DFT results

subsurface interstitial N under the Si-terminated C49-TiSi2(021) surface, axes a < c < b, the most weakly bound atom of an adsorbed layer of 4.9 N atoms/nm² (4 per cell), with the others left on the surface, most stable site 2.37 to 4.73 Å deep
functional: rev-vdW-DF2
remark: the real surface would probably be partly covered by its own adatoms
height of N above the clean surface's top atoms: -4.26 Å
distance from N to the nearest Si: 1.85 Å
distance from N to the nearest Ti: 2.01 Å
distance from N to the nearest other N of the layer: 4.81 Å
Bader charge of N: -2.19 e